Calculated properties

Within LAK on r²SCAN geometries, InGaZnO4 (R3m) with Ge on 6.25% of the Ga sites (7.7×10²⁰ cm⁻³) (crystal with Ga and Zn in separate layers, periodic array of neutral dopants, at the undoped r2SCAN lattice, no spin-orbit coupling) (remark: not checked against measurements) is found to have a rigid-band E<sub>F</sub> − E<sub>CBM</sub> of the pure host at equal electron concentration of 0.971 eV and an electronic density of states at E<sub>F</sub> from the undoped band structure, rigidly filled with the same number of conduction electrons of 1.5e+21 per eV per cm³.

A Zr atom (bonded to 3 N and 5 C, and to O of the surface) of intact adsorbed ZrCp(NMe2)3 on amorphous HfO2 with 6.7 OH per nm² (coverage 0.84 per nm²) was studied in r²SCAN+rVV10 (remark: one small patch, and a learned potential made the glass; a bond of the surface opens), where its shortest Zr–N bond length equals 2.08 Å, its length of the longest zirconium–nitrogen bond equals 2.36 Å, its shortest Zr–C bond length equals 2.52 Å, its length of the longest zirconium–carbon bond equals 2.72 Å, its bond length between adsorbate Zr and surface O equals 2.14 Å and its vertical distance above the highest heavy atom of the adsorbate-free surface equals 2.0 Å.

the gas-phase reaction cyclo[C(O)CH2CHCHCHCHCHCH] → cyclo[C(O)CH2CHCHCHCHCCH] + H was studied in a collision-limit estimate on PBE0-D3(BJ) with Lindemann falloff (remark: not checked against measurements; a species has a lower, rearranged form), where its log k upper limit (base 10, k in s⁻¹) at 300 °C and 100 Pa N<sub>2</sub> equals -18.7.

the IrCl(CO)<sub>3</sub> + AlH<sub>3</sub> → Ir(CO)<sub>3</sub> + AlH<sub>3</sub>Cl reaction with all species adsorbed on Al/Ir-terminated IrAl(110) was studied in RPBE//rev-vdW-DF2 (remark: this method puts whole depositions too far uphill; a bond is so stretched that an adsorbate may be little more than its pieces), where its reaction energy for separately adsorbed reactants and products equals -1.29 eV.

An In atom (bonded to 6 O; 2.92 Å from the defect) at interstitial H (charge -1; as H on metal; nearest metals In at 1.8 Å, Ga at 2.7 Å, In at 2.9 Å, Ga at 3.3 Å and Ga at 3.7 Å) in a-InGaZnO (In:Ga:Zn = 2:2:1) was studied in LAK on r²SCAN geometries (remark: such values missed their lab check, which had only other elements; a learned potential made the glass; usually not the lowest form at this charge; includes a lasting rearrangement of the glass), where its quadrupole coupling constant C_Q of ¹¹⁵In equals -279 MHz.

Within r²SCAN + one-dimensional multiphonon theory with HSE06 coupling, a substitutional Ag dopant (Ag<sub>Ge</sub>) in diamond-cubic Ge in Fd-3m (net spin moment: 0 μB for charge +1, 1 μB for charge 0) (remark: the spin is unsure; the carrier changes its orbital on the way; depends on the cell's size; from an extrapolated curve; such values missed their lab check badly, and real capture can be far faster) is found to have a hole capture cross section by direct multiphonon emission at room temperature for the defect in charge state 0 of 5.7e-14 cm².

Within r²SCAN+rVV10 on rev-vdW-DF2 geometries, an ordered monolayer of the silanetriol C12H28O3Si (O-H* + R-Si(OH)3 → O-Si(OH)2R* + H2O, R = dodecyl) on surface-hydroxylated alpha-Al<sub>2</sub>O<sub>3</sub>(0001) with bridged OH groups at an areal density of 15.3 nm⁻² (remark: this kind of calculation missed its lab check; the silanes aren't cross-linked) is found to have a molecular surface concentration (3.41 or 5.11, whichever has the lower energy per molecule) of 3.41 molecules/nm².

Ge incorporated on the As sublattice (Ge<sub>As</sub>) in As<sub>2</sub>Se<sub>3</sub> in C2/m (Wyckoff letter i, multiplicity 4, bonded to 6 Se, mean bond length 2.68 Å) was studied in r²SCAN+rVV10, where its nearest-neighbour distance d<sub>NN</sub> of Ge (neighbour: Se), charge +1 equals 2.37 Å, its off-center displacement of Ge (charge state +1) equals 0.81 Å, its nearest-neighbour distance d<sub>NN</sub> of Ge (neighbour: Se), charge -1 equals 2.62 Å and its off-center displacement of Ge (charge state -1) equals 0.06 Å.

Within HSE06-D3//r²SCAN+rVV10, HCOOH on pristine rutile-type SnO<sub>2</sub>(110) (undissociated, 0.78 molecules/nm²) (remark: depends on the slab's thickness; at best metastable, as a reacted form is lower in r2SCAN+rVV10) is found to have an adsorption energy, defined as E(adsorbate/surface) − E(surface) − E(free adsorbate) of -1.42 eV.

Within PBEsol on rescaled r²SCAN geometries, a free-standing 1.37 nm thick (111) film of Mo in Im-3m (d = 15 ML, current parallel to [1-21], T = 300 K) (remark: not checked against measurements) is found to have a G<sub>ball</sub>/W (ΔE<sub>F</sub> = -0.2 eV) of 11.3 G₀/nm, a G<sub>ball</sub>/W (ΔE<sub>F</sub> = -0.1 eV) of 9.38 G₀/nm, a G<sub>ball</sub>/W (ΔE<sub>F</sub> = +0.1 eV) of 8.53 G₀/nm and a G<sub>ball</sub>/W (ΔE<sub>F</sub> = +0.2 eV) of 7.54 G₀/nm.

Within r2SCAN, the Na-Sn pair (Na<sub>i</sub>–Sn<sub>Si</sub>) in diamond cubic Si (in the q = +1 charge state) (remark: such values missed their lab check; one k-point can split like atoms by about 0.3 eV; the frozen core may make Si's shifts 10 to 20% too large) is found to have an initial-state Si 2p core-level binding-energy shift relative to the perfect crystal, averaged over 2 atoms 2.2 Å from the defect center of 0.43 eV, an initial-state Si 2p core-level binding-energy shift relative to the perfect crystal, averaged over 4 atoms 3.2 Å from the defect center of 0.42 eV, a mean Si 2p BE shift vs. defect-free bulk in the initial-state approximation (2 atoms 3.5 Å from the defect centre, lower-valued of 2 groups at this distance) of 0.17 eV, a mean Si 2p BE shift vs. defect-free bulk in the initial-state approximation (2 atoms 3.5 Å from the defect centre, higher-valued of 2 groups at this distance) of 0.57 eV, a Si 2p XPS binding energy shift from the pristine host (initial-state approximation, one atom 4.2 Å away from the defect center) of 0.44 eV and an initial-state Si 2p core-level binding-energy shift relative to the perfect crystal, averaged over 3 atoms 4.9 Å from the defect center of 0.21 eV.

Within r2SCAN, the P-4m2 phase of Si<sub>3</sub>Ge with arsenic substituted for 0.694% of its silicon atoms (2.5×10²⁰ dopants per cm³) (ordered alloy, periodic array of neutral dopants, site beside 2 Si and 2 Ge, at the undoped r2SCAN lattice, site symmetry mm2, no spin-orbit coupling) (remark: the same calculation in HSE06 missed its lab check; another form is close in energy, and other methods may prefer it; the sampled k-points may miss some valleys) is found to have a Drude effective mass of the pure host with as many conduction electrons on a homogeneous positive background of 0.436 m0 and an unscreened Drude plasma energy with the dopants replaced by jellium at the same free-electron density of 0.892 eV.

the aqueous reaction HF + Si(NH2)4 → NH3 + SiF(NH2)3 (undissociated molecules at 1 mol/L in pure water, no explicit solvent) was studied in ωB97M-V/SMD//B3LYP-D4 (remark: checked against only a few measurements; the continuum hydrates HF too weakly), where its change in Gibbs energy on reaction at 25 °C equals -97.4 kJ/mol and its electronic energy of reaction equals -91.0 kJ/mol.

A C atom (in C2H5O; bonded to 2 H, O and C) of reacted MeCHO (turned into C2H5O (with H from the slab, on Ru)) on Ru(0001) with one fcc-bound H atom per top-layer Ru atom (θ = 0.99 nm⁻²) was studied in PBEsol ΔSCF on r²SCAN+rVV10 geometries (remark: other products may be lower), where its E<sub>B</sub>(C 1s) (E<sub>F</sub> = 0, calibrated to one experimental line) equals 286.04 eV.

Within ωB97M-V/SMD//B3LYP-D4 with no outer waters, [La(C<sub>2</sub>H<sub>4</sub>O<sub>7</sub>P<sub>2</sub>)(H<sub>2</sub>O)<sub>5</sub>]- in aqueous media (distorted dodecahedral, singlet, ligand bound by 3 phosphoryl O, protonated at alcohol O; ligand, in any protonation state: 1-hydroxyethane-1,1-diphosphonate) is found to have a lowest Wiberg bond order from La to the ligand's phosphoryl O of 0.28, a highest Wiberg bond order from La to the ligand's phosphoryl O of 0.38, a lowest Wiberg index between lanthanum and an aqua ligand of 0.22 and a maximum La–OH₂ Wiberg bond index of 0.26.

Within PBE0-D3(BJ)//ωB97X-D3(BJ), gaseous GaMe2(NH2) (name: amidodimethylgallium) (remark: not checked against measurements) is found to have an adiabatic IE of 8.44 eV.

Within harmonic transition-state theory on optB88-vdW//rev-vdW-DF2, NCHCHN* → CHCHN* + N* on Al/Ni-terminated NiAl(110) (remark: the same calculation in rev-vdW-DF2 missed its lab check on barriers) is found to have a log₁₀ of the forward rate constant k<sub>f</sub> (s⁻¹) at 200 °C of -5.9, a log₁₀ of the forward rate constant k<sub>f</sub> (s⁻¹) at 300 °C of -2.7, a log₁₀ of the forward rate constant k<sub>f</sub> (s⁻¹) at 400 °C of -0.3 and a log₁₀(k_−1/s⁻¹), reverse step, per site with θ = 1 for each reacting adsorbate, T = 300 °C of 1.9.

the gas-phase reaction WF5(OMe) → WF5 + OMe was studied in a collision-limit estimate on PBE0-D3(BJ) (remark: not checked against measurements), where its log10 k<sub>∞</sub> (s⁻¹), upper bound, 200 °C equals -20.7, its log10 k<sub>∞</sub> (s⁻¹), upper bound, 300 °C equals -13.7 and its log10 k<sub>∞</sub> (s⁻¹), upper bound, 400 °C equals -8.8.

Within B2GP-PLYP-D3(BJ)//ωB97X-D3(BJ), the gas-phase ion-pair formation e⁻ + RuMeCl3 → RuCl3⁻ + CH3⁺ + e⁻ (remark: not checked against measurements; a ground state's spin is unsure) is found to have a thermodynamic threshold (T = 0 K) of 8.30 eV.

Within r2SCAN, interstitial O in amorphous InGaZnO4 of low density (5.24 g/cm³) (at a site where it rests at charge 0 as a peroxide ion, with O bonded to Zn at 1.96 Å, Zn at 2.10 Å, In at 2.23 Å, and O bonded to Zn at 2.01 Å, In at 2.32 Å, Fermi level at the conduction band minimum, against ½O2) (remark: a learned potential made the glass; not checked against measurements, and a related check on crystals missed; one site in one model) is found to have a ΔE<sub>f</sub> (charge 0) of 0.68 eV and a ΔE<sub>f</sub> (charge -2) of -1.03 eV.

Within r²SCAN+rVV10, one CH4 molecule in non-crystalline silicon oxycarbide containing 9 atom % C but no H (simulation cell Si<sub>42</sub>C<sub>10</sub>O<sub>64</sub>) (static structure, most stable location in one simulation box, center-to-nearest-atom distance in undisturbed glass: 3.44 Å, shortest contact: H···O 2.61 Å) (remark: the glass is a bond-switching model) is found to have an ω<sub>harm</sub> of the guest (7th highest mode, fixed host) of 1310 cm-1, an ω<sub>harm</sub> of the guest (8th highest mode, fixed host) of 1310 cm-1, an ω<sub>harm</sub> of the guest (9th highest mode, fixed host) of 1300 cm-1, an ω<sub>harm</sub> of the guest (10th highest mode, fixed host) of 140 cm-1 and an ω<sub>harm</sub> of the guest (11th highest mode, fixed host) of 100 cm-1.

Within r²SCAN on HSE06 geometries, a substitutional Cl dopant (Cl<sub>C</sub>) in cubic diamond (C) (charge +1, spin 1, about C2v symmetry, nucleus: C with 4 C at 1.52 to 1.55 Å, 2.26 Å from the atom with the most spin, mean of 2 alike) (remark: in a test radical the isotropic part was over 25% off the all-electron value) is found to have a ¹³C Fermi contact term a of 15.1 MHz and a ¹³C anisotropic hyperfine parameter b (A∥ = a + 2b) of 1.22 MHz.

An As interstitial (As<sub>i</sub>) in rhombohedral MoS<sub>2</sub> (under the most favourable growth conditions for the dopant, Δμ_As = 0 eV relative to the elemental phase) was studied in r²SCAN+rVV10 with HSE06 band edges (remark: a lower state may be missing; not checked against measurements), where its E<sub>form</sub> at the VBM (q = +2) equals 3.23 eV, its E<sub>form</sub> at the VBM (q = +1) equals 3.66 eV, its E<sub>form</sub> at the VBM (q = 0) equals 4.50 eV, its E<sub>form</sub> at the VBM (q = -1) equals 4.96 eV and its energy of defect formation with the Fermi level at the gap centre equals 4.25 eV.

Within HSE06, near-interfacial V_O in an amorphous HfO<sub>2</sub>/InGaZnO<sub>4</sub> bilayer, both layers amorphous (6.3 Å into the a-InGaZnO<sub>4</sub> from interface 1) (remark: one site in one model; a metastable level; includes a wider rearrangement of the stack; this method missed its lab check) is found to have an ε(+1/0) − E<sub>VBM</sub>, a-InGaZnO<sub>4</sub> of 1.60 eV.

The band of the Al-N stretch of NH2 bonded to Al and Hf (one mode per cell) at the reacting site after the step N-H* + Hf(NEtMe)4 → N-Hf(NEtMe)3* + HNEtMe on AlN(10-10) surface with each top-layer Al capped by one NH<sub>2</sub> and each top-layer N by one H (lateral cell size 0.9 nm²) was studied in r²SCAN+rVV10 (remark: noisy force constants; the product may have lower forms), where its ν̃_harm equals 675 cm-1.

N_Se–V_Se complex with both defects in the same Se plane of free-standing monolayer 2H-MoSe<sub>2</sub> was studied in r²SCAN+rVV10 (remark: such values missed their lab check), where its ε(2-/-) − E<sub>v</sub> equals 2.20 eV, its E<sub>c</sub> − ε(2-/-) equals -0.63 eV and its defect level ε(-1/-2) with respect to the vacuum level equals -3.38 eV.

CH<sub>3</sub>C(C)OH(ads) → CH<sub>2</sub>C(C)OH(ads) + H(ads) on the Ir(211) surface was studied in rev-vdW-DF2 (remark: this method missed its lab check), where its activation barrier relative to the adsorbed reactant equals 0.64 eV.

Within r²SCAN+rVV10, the 180° domain wall on (100) in polar orthorhombic (Pca21) ZrO<sub>2</sub> (with the tetragonal pattern reversed and the polar layers in register, strained across the polar axis by -3% along a and 0% along b) is found to have a d<sub>mean</sub>(Zr) inside a domain of 2.146 Å, a mean Zr bond length at the domain wall of 2.157 Å and a mean bond length of Zr at the moving wall's transition state of 2.147 Å.

Bis(ethylcyclopentadienyl)ruthenium adsorbed on a full inhibitor layer of acetylacetone (enol) (bound by Hacac → C5H7O2* + ½ H2; 3.4 per nm²), less one molecule per cell, on pristine (100) surface of TiN (lateral cell area 1.78 nm², under 10 Pa of gas) was studied in transition-state theory on r²SCAN+rVV10 (remark: not checked against measurements; its electronic state is in doubt; with estimated vibrations), where its log10(equilibrium coverage) of the molecularly adsorbed species at 250 °C, as a fraction of sites and with reactions neglected equals -9.1.

Within rev-vdW-DF2, solid Sr(C9H23N3)(C2H12B2N)2 (C9H23N3 has SMILES CN(C)CCN(C)CCN(C)C, C2H12B2N has SMILES [BH3-][N+]([BH3-])(C)C) (molecular crystal, space group P21/c, Z = 4 in the primitive cell, hypothetical structure based on the Ba analogue) is found to have a mean Sr–N bond distance of 2.791 Å, a mean Sr–B bond distance of 3.013 Å, a min. intermol. B-H dist. of 2.77 Å, a shortest nonbonded H...H distance between molecules of 2.12 Å and a min. intermol. C-B dist. of 3.62 Å.

the gas-phase protolysis SiH2Cl2 + (CH3)2NNH2 → SiH2ClNHN(CH3)2 + HCl was studied in CCSD(T)//ωB97X-D3(BJ), where its heat of reaction ΔH at 298 K equals 19.7 kJ/mol.

the Al adatom on Al/Sc-terminated C15 Al2Sc(110) (ideal cut, lowest-energy termination) was studied in PBEsol + transition-state theory with r²SCAN vibrations (remark: the same calculation in r2SCAN missed its lab check on pure metals' adatoms; a lower path may exist; this ideal face wouldn't be stable in equilibrium), where its log10 of the single-defect diffusivity transverse to [-110] in cm² s⁻¹ at 300 °C equals -17.2.